1. bare Rh(111), reaction WCl4* → WCl3* + Cl* (further dissociation; following WCl5 → WCl4* + Cl*; the grafted W is bonded to four Rh of the surface), 0.99 nm² cell: RPBE//r2SCAN+rVV10 (remark: not checked against measurements; its electronic state is in doubt; other bonds change too; r2SCAN+rVV10's magnetism here may be an artefact) reverse barrier 0.28 eV
2. the reaction Hf(MeCp)2(CH3)* → Hf(MeCp)2* + CH3* on Hf/N-terminated HfN(100): harmonic transition-state theory on RPBE//rev-vdW-DF2 log10 of the forward rate constant in s⁻¹ (200 °C) 8.0, log10 of the forward rate constant in s⁻¹ (300 °C) 9.0, log10 of the forward rate constant in s⁻¹ (400 °C) 9.6, log10 of the backward rate constant in s⁻¹ (300 °C, per site at unit coverages) 1.6
3. HfF3-OSi(OH)3 + OH⁻ reaction in water (Hf–O bond breaking, Hf silicate cluster model), 3 further explicit waters, etchant at 1 mol/L, hydrolysis: ωB97M-V/C-PCM//B3LYP-D4 (remark: this method missed its lab check; the metal has fewer neighbors than in many solids, so may react far more easily than its film; the metal may hold too few waters; ωB97M-V's barriers on metals are below measured ones; forms with a further bridge, which can be much lower, were left out) Gibbs energy barrier at 25 °C (largest rise from the reactants or any minimum reached first) 69.5 kJ/mol, log10 of the Eyring rate per bond in s⁻¹ (25 °C, 1 mol/L of etchant) 0.6
4. bare Ge(100)-p(2×2), buckled-dimer reconstruction, reaction ZrCl4 → ZrCl3* + Cl* (dissociative adsorption), 1.28 nm² cell: r2SCAN+rVV10 zero-point correction to the activation barrier (from the adsorbed state) -0.01 eV, zero-point correction to the transition-state energy (relative to the separated reactants) 0.02 eV, zero-point correction to the adsorption energy before reaction 0.03 eV, zero-point correction to the reaction energy (from the separated reactants to the product) 0.02 eV
5. niobium trialuminide (NbAl3) (I4/mmm, no. 139), D022 structure, in tension along [111], other stresses relaxed: DFT-r2SCAN true tensile stress (at 1% tensile strain) 2.67 GPa, true tensile stress (at 2.5% tensile strain) 6.33 GPa, true tensile stress (at 5% tensile strain) 11.6 GPa, true tensile stress (at 7.5% tensile strain) 16.0 GPa, true tensile stress (at 10% tensile strain) 19.4 GPa, true tensile stress (at 12.5% tensile strain) 21.7 GPa
6. Ge4SeS3 (P-1, no. 2), Si_Se center, an ordered alloy: DD-RSH-CAM (remark: a charge may not be stable) transition level above valence band (+4/+2) 0.14 eV, transition level below conduction band (+4/+2) 1.43 eV, transition level above valence band (+2/+1) 0.34 eV, transition level below conduction band (+2/+1) 1.24 eV, transition level above valence band (+1/0) 0.39 eV, transition level below conduction band (+1/0) 1.19 eV
7. Ni(CH2CHCH2)2 adsorbed on Si-terminated NiSi2(111) precovered with 15.6 Ni per nm², 1.15 nm² cell: RPBE//rev-vdW-DF2 (remark: the same calculation in rev-vdW-DF2 missed its lab check on clean surfaces; an adsorbed state may be short-lived; it binds differently on the clean surface) change in adsorption energy from the clean surface (positive if weaker) 0.84 eV
8. monoclinic ZrO2 (P21/c), Ru on Zr's site, charge 0, spin 1, about C1 symmetry, nucleus: Zr with 7 O at 2.05 to 2.26 Å, 3.17 Å from the atom with the most spin: PBEsol on HSE06 geometries (remark: hardly checked against measurements for such a metal; the isotropic part lacks core polarization) axial ⁹¹Zr hyperfine coupling b (A∥ = a + 2b) -1.22 MHz
9. thermal ALD of Ni2Al3 on Al-terminated Ni2Al3(10-11) from Ni(EtCp)2, then Al(N(CH3)2)3, then H2, doses: 10 Pa for 2 s then 100 Pa for 10 s then 100 Pa for 10 s, with 5 s purges: a mean-field microkinetic model on r2SCAN+rVV10//rev-vdW-DF2 (worse than guessing on published processes) (remark: this model missed its lab check; the model has no sink for the precursor's carbon, so any that stays limits growth; saturation is unsure, as dense layers rebuild the surface; the cycles deposit an excess of the co-reactant's metal, with solid C favoured; the co-reactant alone keeps depositing its own metal) net Al growth per cycle (400 °C) 1.9 atoms/nm², net Ni growth per cycle (400 °C) 0.00 atoms/nm²
10. amorphous In-Zn oxide (In:Zn = 1:3), O atom (bonded to 4 Zn; 3.49 Å from the defect) at interstitial H (charge +1; as a hydroxyl; nearest metals Zn at 2.3 Å, Zn at 2.4 Å, Zn at 2.5 Å, Zn at 2.8 Å and In at 3.3 Å): HSE06 on r2SCAN geometries (remark: such values missed their lab check; a learned potential made the glass; includes a lasting rearrangement of the glass) quadrupole coupling C_Q of ¹⁷O 2.00 MHz
11. HfO2 (polar orthorhombic Pca2₁) doped with Sc on 12.5% of the cation sublattice and charge-balanced by vacancies on 3.12% of O sites, clamped to the polar phase's (111) plane at 0% biaxial strain, in its own lowest orientation, one quasi-random Hf28Sc4O62 cell: DFT (LDA) (remark: not checked against measurements) shortest edge of the pseudocubic cell 4.991 Å, middle edge of the pseudocubic cell 5.019 Å, longest edge of the pseudocubic cell 5.147 Å
12. HCl-adsorbed anatase TiO2(001) (7.0 HCl/nm², initially bare), 1.28 nm² cell: r2SCAN+rVV10 (remark: a rebuilt layer, which a real surface needn't reach; the starting surface has a lower form) mean Bader charge before the modification (lifted surface O bonded to 2 H of the added atoms) -1.10 e, mean Bader charge after the modification (lifted surface O bonded to 2 H of the added atoms) -1.23 e, mean length of the intact back bonds to Ti before the modification (lifted surface O bonded to 2 H of the added atoms) 1.742 Å, mean length of the intact back bonds to Ti after the modification (lifted surface O bonded to 2 H of the added atoms) 2.087 Å
13. wurtzite aluminum nitride, O_N-Y_Al, charge 0, spin 1/2, about C1 symmetry, nucleus: Al with 4 N at 1.86 to 1.90 Å, 3.09 Å from the atom with the most spin: DFT-HSE06 (remark: this charge is never the stable one; the isotropic part lacks core polarization) isotropic ²⁷Al hyperfine coupling a 34.3 MHz, axial ²⁷Al hyperfine coupling b (A∥ = a + 2b) 2.14 MHz
14. tungsten mononitride (WN) (Pm-3m, no. 221), V_N–Br complex, Br next to 4 W and 8 N: DFT-r2SCAN shortest Br-W distance 2.37 Å, shortest Br-N distance 2.91 Å, distance of Br from the nearest ideal N site (a vacated one) 0.00 Å
15. reaction Al(iPr-amd)Cl* → AlCl* + iPr-amd* on Al/Cu-terminated θ-CuAl2(101), iPr-amd: N,N'-diisopropylacetamidinate: RPBE//rev-vdW-DF2 (remark: this method puts whole depositions too far uphill) reaction energy (each species adsorbed separately) 0.34 eV
16. second intermediate in the aqueous cleavage of the Si-O bond of Si(OH)3-OH by water (helped by F⁻), 3 further explicit waters, etchant at 1 mol/L, associative path; at this point: adduct: B3LYP-D4/C-PCM Si-O distance (bond to the leaving group) 1.975 Å